First-principles data

Within r²SCAN+rVV10, orthorhombic VPO₄ in Cmcm is found to have a theoretical Eg (direct) of 0.80 eV.
VLiTe₂ in C2/m was studied in r²SCAN+rVV10, where its mass per unit volume equals 5.65 g/cm³, its decomposition energy ΔEd (compound minus competing phases) equals 23 meV per atom, its E_coh per atom equals 3.67 eV/atom and its DOS at EF equals 0.31 per eV per atom.
Within hybrid DFT (HSE06), SrNa₂SbH in P4/mbm is found to have a theoretical bandgap of 0.85 eV.
Within DFT (r2SCAN), Cu₆BaO₈ in Cmmm is found to have a mass per unit volume of 5.72 g/cm³, an E_coh per atom of 4.23 eV/atom and a DOS at EF of 0.228 per eV per atom.